Calculated properties

| Formula | Symmetry | Functional | Result |
|---|---|---|---|
| Sc4CuGaO | Cmcm | DFT-r2SCAN | Sc 3d contribution to N(E_F) in states per eV per Sc atom 0.11; Cu 3d contribution to N(E_F) in states per eV per Cu atom 0.008; Ga 4s contribution to N(E_F) in states per eV per Ga atom 0.001; Ga 4p contribution to N(E_F) in states per eV per Ga atom 0.043; O 2p contribution to N(E_F) in states per eV per O atom 0.004 |
| HfZnIn | P-6m2 | DFT-r2SCAN | Hf 5d contribution to N(E_F) in states per eV per Hf atom 0.72; Zn 3d contribution to N(E_F) in states per eV per Zn atom 0.012; In 5s contribution to N(E_F) in states per eV per In atom 0.012; In 5p contribution to N(E_F) in states per eV per In atom 0.095 |
| Mg2Ag5In3 | #12 | DFT-r2SCAN | Ag 4d contribution to N(E_F) in states per eV per Ag atom 0.038; In 5s contribution to N(E_F) in states per eV per In atom 0.087; In 5p contribution to N(E_F) in states per eV per In atom 0.41 |
| LaYNi3 | Cmcm | DFT-r2SCAN | La 5d contribution to N(E_F) in states per eV per La atom 0.78; La 4f contribution to N(E_F) in states per eV per La atom 0.061; Y 4d contribution to N(E_F) in states per eV per Y atom 0.58; Ni 3d contribution to N(E_F) in states per eV per Ni atom 0.68 |
| Co4IrGa5 | P4/mmm | DFT-r2SCAN | Co 3d contribution to N(E_F) in states per eV per Co atom 0.44; Ir 5d contribution to N(E_F) in states per eV per Ir atom 0.21; Ga 4s contribution to N(E_F) in states per eV per Ga atom 0.012; Ga 4p contribution to N(E_F) in states per eV per Ga atom 0.10 |
| Mg6IrBi2 | #189 | DFT-r2SCAN | Ir 5d contribution to N(E_F) in states per eV per Ir atom 0.28; Bi 6s contribution to N(E_F) in states per eV per Bi atom 0.012; Bi 6p contribution to N(E_F) in states per eV per Bi atom 0.91 |
| GdYbSe3 | Cmcm | r²SCAN+rVV10 | Gd 5d contribution to N(E_F) in states per eV per Gd atom 0.018; Gd 4f contribution to N(E_F) in states per eV per Gd atom 0.008; Yb 5d contribution to N(E_F) in states per eV per Yb atom 0.023; Yb 4f contribution to N(E_F) in states per eV per Yb atom 1.37; Se 4p contribution to N(E_F) in states per eV per Se atom 0.12 |
| Ti6RuRh5 | #71 | DFT-r2SCAN | Ti 3d contribution to N(E_F) in states per eV per Ti atom 1.01; Ru 4d contribution to N(E_F) in states per eV per Ru atom 0.30; Rh 4d contribution to N(E_F) in states per eV per Rh atom 0.54 |